* Cu2Pd5Ca2Ge (space group P4/mbm): DFT (r2SCAN) quadrupole coupling size (Cu) 29.3 MHz, highest NQR line (Cu) 15.6 MHz